1. Hg5STe4 (R3m, No. 160), Te-site Cl (Cl_Te) (site 3 of 4), 25% Cl substitution: BLYP electronic density of states near the Fermi level (within about 0.4 eV) 0.256 states/eV per atom
2. Mg2Ag (I4/mmm, No. 139), Mg-site In (In_Mg), 1-in-18 replacement: DFT (PBEsol) (remark: doubtful) electronic density of states near the Fermi level (within about 0.4 eV) 0.257 states/eV per atom
3. Ti4InAlC2 (P-6m2, No. 187), Al-site Zn (Zn_Al), 1-in-4 replacement: DFT (PBE) electronic density of states near the Fermi level (within about 0.4 eV) 0.407 states/eV per atom
4. Ti2NCl (P-6m2, No. 187), N-site C (C_N), 1-in-9 replacement: DFT (PBE) electronic density of states near the Fermi level (within about 0.4 eV) 0.619 states/eV per atom
5. HfIrSi2 (Pmn21), Ga substituting for Si (next to 3 Hf, 4 Ir and 3 Si), 1 in 16: DFT (PBE) electronic density of states near the Fermi level (within about 0.4 eV) 0.394 states/eV per atom
6. L11 PtPd: DFT (LDA) (remark: doubtful) electronic density of states near the Fermi level (within about 0.4 eV) 1.549 states/eV per atom
7. NaBa6Sc (P-6m2, No. 187), neutral Na antisite on the Ba site (Na_Ba) (site 1 of 2), supercell of 24 atoms: DFT (PBE) electronic density of states near the Fermi level (within about 0.4 eV) 1.814 states/eV per atom
8. (11-20)-oriented NiAs-type iron selenide surface, t_film = 7.7 Å: DFT (PBE) electronic density of states near the Fermi level (within about 0.4 eV) 1.324 states/eV per atom, spin polarization P close to the Fermi level -34.81 %, largest local spin magnetic moment μ_spin 3.057 μB
9. InN (I4/mmm), under -0.75% of biaxial strain in the (001) plane: DFT (PBE) electronic density of states near the Fermi level (within about 0.4 eV) 0.036 states/eV per atom
10. Ge2NbTiO8 (C222, No. 21): DFT (r2SCAN) (remark: doubtful) electronic density of states near the Fermi level (within about 0.4 eV) 0.263 states/eV per atom, spin polarization P close to the Fermi level 78.38 %
11. ScAgGe (P31m, No. 157): DFT (PBEsol) electronic density of states near the Fermi level (within about 0.4 eV) 0.253 states/eV per atom
12. Au3Cu2BiIn2Sn (P3m1, No. 156): DFT (LDA) electronic density of states near the Fermi level (within about 0.4 eV) 0.328 states/eV per atom
13. ZrNb3C4 (R-3m, No. 166), neutral B interstitial (B_i), supercell of 32 atoms: DFT (PBE) electronic density of states near the Fermi level (within about 0.4 eV) 0.324 states/eV per atom
14. AgLi5AlSn (R3m, No. 160): DFT (PBE) electronic density of states near the Fermi level (within about 0.4 eV) 0.328 states/eV per atom
15. Zr2WMoAl12 (Pmmm, No. 47): AM05 electronic density of states near the Fermi level (within about 0.4 eV) 0.348 states/eV per atom
16. C15 TiCo2 (Fd-3m, No. 227): DFT (PBEsol) electronic density of states near the Fermi level (within about 0.4 eV) 1.391 states/eV per atom
17. Pt5Au3Ag2 (P1): DFT (PBEsol) (remark: doubtful) electronic density of states near the Fermi level (within about 0.4 eV) 0.726 states/eV per atom, energy relative to the composition-weighted average of Au4Ag and Pt4Ag in their C2/m forms 37.46 meV per atom
18. HfTiC2 (P4/mmm, No. 123): TPSS electronic density of states near the Fermi level (within about 0.4 eV) 0.158 states/eV per atom
19. HfZrH4 (C2/m, No. 12), neutral vacant Zr site (Va_Zr), supercell of 24 atoms: RPBE electronic density of states near the Fermi level (within about 0.4 eV) 0.225 states/eV per atom
20. AgCu5Sn2 (Amm2, No. 38), Cu-site Au (Au_Cu) (site 1 of 3), 20% Au substitution: LAK electronic density of states near the Fermi level (within about 0.4 eV) 0.250 states/eV per atom
21. Pd5CdAs (P4/mmm, No. 123): DFT (PBE) electronic density of states near the Fermi level (within about 0.4 eV) 0.381 states/eV per atom
22. BiRuO3 (R3c, No. 161): DFT (LDA) electronic density of states near the Fermi level (within about 0.4 eV) 0.612 states/eV per atom
23. Pt5Rh3 (I4/mmm, No. 139), -0.5% biaxial strain in the (001) plane: DFT (r2SCAN) electronic density of states near the Fermi level (within about 0.4 eV) 1.529 states/eV per atom
24. Pb2CGe (R3m): DFT (r2SCAN) electronic density of states near the Fermi level (within about 0.4 eV) 0.245 states/eV per atom
25. AlB2-type niobium diboride (P6/mmm, No. 191), +1.2% biaxial strain in the (0001) plane: DFT (LDA) electronic density of states near the Fermi level (within about 0.4 eV) 0.318 states/eV per atom
26. molybdenum diphosphide (MoP2) (Cmc2_1, No. 36), P-site Sn (Sn_P) (4-fold site), 1-in-24 replacement: DFT (PBE) electronic density of states near the Fermi level (within about 0.4 eV) 0.228 states/eV per atom
27. Ti2Ni2GeSi (Pmn2_1, No. 31): DFT (PBEsol) electronic density of states near the Fermi level (within about 0.4 eV) 0.537 states/eV per atom
28. Pt3Ni5Si8 (Pm, No. 6), neutral vacant Ni site (Va_Ni) (site 4 of 5), supercell of 32 atoms: DFT (r2SCAN) electronic density of states near the Fermi level (within about 0.4 eV) 0.283 states/eV per atom
29. Sn2Si4CGe5 (P1, No. 1), Sn-site In (In_Sn) (site 1 of 2), 1-in-4 replacement: DFT (PBEsol) electronic density of states near the Fermi level (within about 0.4 eV) 0.157 states/eV per atom
30. Fe2Co3Ni3 (P4mm, No. 99), Fe-site Ru (Ru_Fe) (next to 4 Co and 8 Ni), 25% Ru substitution: LAK electronic density of states near the Fermi level (within about 0.4 eV) 0.592 states/eV per atom, spin polarization P close to the Fermi level -55.34 %, net magnetic moment of the simulation cell (spin only) 25.62 μB, largest local spin magnetic moment μ_spin 3.109 μB
31. In3NAsSb (Cm, No. 8): vdW-DF electronic density of states near the Fermi level (within about 0.4 eV) 0.228 states/eV per atom
32. Pt8In2As (P4/mmm, No. 123): rVV10 electronic density of states near the Fermi level (within about 0.4 eV) 0.473 states/eV per atom